Calculated properties

With transition-state theory on rev-vdW-DF2//r2SCAN+rVV10, we obtain for the reaction MoO2Cl2 → MoO2Cl* + Cl* (with one of the surface's O pulled off it and onto the Mo in the product's settled form) on amorphous HfO2 with 6.7 F per nm² (1.19 nm² cell, gas at 10 Pa) (remark: this method missed its lab check on sticking probabilities; includes a rearrangement of the surface; one patch of a glass that a learned potential made; the product can fall back, so it assumes a further step that takes 1 s; the slab has a lower form) a log10 of the net turnover frequency in s⁻¹ at 150 °C, neglecting competing reactions of 3.8, a log10 of the net turnover frequency in s⁻¹ at 250 °C, neglecting competing reactions of 0.8, a log10 of the net turnover frequency in s⁻¹ at 350 °C, neglecting competing reactions of -1.4 and a log10 of the net turnover frequency in s⁻¹ at 450 °C, neglecting competing reactions of -3.0.